Computed values

Rh(001) on LiTaO3(11−20) (lithium niobate type) | r2SCAN+rVV10 (remark: this method failed a lab check: a work of adhesion's change between two substrates) | ideal work of separation (W_sep) 1.47 J/m^2 | interfacial work of adhesion (bounded above by 2γ of the metal) 1.47 J/m^2 | equilibrium wetting angle θ_eq 122 °
I-42d CdSnAs2(100) on I4/m Ga2Te5(121) | r2SCAN+rVV10 | separation work 0.51 J/m^2
I-42d SiO2(100) deposited on C2/c LiTa3O8(110) | r2SCAN+rVV10 | separation work 1.85 J/m^2 | interface dipole -0.51 eV
P-43m Cu3VS4(100) on Pm-3m K3OI(100) | r2SCAN+rVV10 | separation work 1.09 J/m^2 | interface dipole 2.53 eV